With r²SCAN, we obtain for Al4NAs2Sb (space group R3m) an energy of formation of -0.38 eV/atom.
Calculations on triclinic AsSc₄Se₃Te (space group No. 1) (ordered variant in P1) with r²SCAN yield an energy of formation of -1.70 eV/atom.
With rVV10, we obtain for C10H8ClNO2S (space group P-1) an energy of formation of -0.15 eV/atom.
Calculations on tetragonal ordered YAs₀.₁₂₅P₀.₃₇₅Sb₀.₅ (space group No. 139) with HSE yield an energy of formation of -1.53 eV/atom.
With HSE, we obtain for monoclinic AuNaTe₂ (space group No. 12) (remark: doubtful: it includes the strain energy of another functional's geometry) an energy of formation of -0.49 eV/atom.
Calculations on cubic GeTi (space group No. 198) with GGA-PBEsol yield an energy of formation of -0.53 eV/atom.
Calculations on trigonal ordered Sn₀.₅Ge₀.₅Pb₅ (space group No. 156) with MS0 yield an energy of formation of 0.16 eV/atom.
Calculations on orthorhombic CaCo₂GaY (space group No. 44) with TM yield an energy of formation of -0.16 eV/atom.
With GGA-PBEsol, we obtain for tetragonal Co₄Ge₆Mn (space group No. 121) an energy of formation of -0.20 eV/atom.
Calculations on tetragonal BiCuIn₈Ni₂ (space group No. 89) with optPBE-vdW yield an energy of formation of 0.02 eV/atom.
With HSE, we obtain for Ag3SF2 (space group Immm) (remark: doubtful: it includes the strain energy of another functional's geometry) an energy of formation of -0.73 eV/atom.
With vdW-DF-cx, we obtain for rhombohedral Co₆Nb₆Ta (space group No. 166) (remark: doubtful: it includes the strain energy of another functional's geometry) an energy of formation of -0.24 eV/atom.
With r²SCAN, we obtain for trigonal PtSe₂Te₂Zr (space group No. 164) (remark: doubtful: it includes the strain energy of another functional's geometry) an energy of formation of -0.99 eV/atom.
Calculations on trigonal Bi₂S₄Zn (space group No. 164) with rev-vdW-DF2 yield an energy of formation of -0.40 eV/atom.
Calculations on orthorhombic NiPtRh₆ (space group No. 65) with r²SCAN yield an energy of formation of 0.00 eV/atom.
Calculations on triclinic AsB₅P₂Sb₂ (space group No. 1) (P1 site ordering, fraction of unlike pairs = 56%) with MACE-MPA-0 (machine-learned potential) yield an energy of formation of 0.09 eV/atom.
Calculations on triclinic Cd₄HgSe₆Zn (space group No. 1) with SevenNet-0+D3(BJ) (machine-learned potential) yield an energy of formation of -0.52 eV/atom.
With MS1, we obtain for tetragonal CdNi₂Sc₃ (space group No. 123) an energy of formation of -0.44 eV/atom.
With MACE-MPA-0 (machine-learned potential), we obtain for tetragonal In₄IrSc₅ (space group No. 123) an energy of formation of -0.56 eV/atom.
Calculations on tetragonal N₃Ta₄ (space group No. 139) with RPA@r2SCAN yield an energy of formation of -1.02 eV/atom.
With LDA, we obtain for TiInBr6 (space group R-3) an energy of formation of -1.36 eV/atom.
Calculations on rhombohedral ordered Cd₀.₈₇₅Mg₀.₁₂₅S₀.₈₇₅Se₀.₁₂₅ (space group No. 160) with r²SCAN yield an energy of formation of -0.88 eV/atom.
Calculations on monoclinic Ag₄Pt₇ (space group No. 12) with SevenNet-l3i5 (machine-learned potential) yield an energy of formation of 0.00 eV/atom.
Calculations on TaNbRu2Cu4 (space group Pmm2) with r²SCAN yield an energy of formation of 0.00 eV/atom.
Calculations on orthorhombic Mg₃SSe₂ (space group No. 71) with HSE yield an energy of formation of -1.45 eV/atom.
With r²SCAN, we obtain for UCo4Al (space group F-43m) an energy of formation of -0.06 eV/atom.
Calculations on tetragonal BaSn (space group No. 123) with TPSS (remark: doubtful: it includes the strain energy of another functional's geometry) yield an energy of formation of -0.66 eV/atom.
With HSE, we obtain for trigonal Bi₂Nb₃P₂Zr (space group No. 156) an energy of formation of -0.65 eV/atom.
Calculations on rhombohedral CuK₅Sb₂ (space group No. 166) with HSE yield an energy of formation of -0.44 eV/atom.
With r²SCAN, we obtain for Sc3Au5 (space group P4/mmm) an energy of formation of -0.88 eV/atom.
With AM05, we obtain for orthorhombic AgAl₂Pd₆ (space group No. 69) (remark: doubtful: it includes the strain energy of another functional's geometry) an energy of formation of -0.54 eV/atom.
With PET-OMAD-S (machine-learned potential), we obtain for Ta6ZnAu (space group P4/mmm) an energy of formation of -0.03 eV/atom.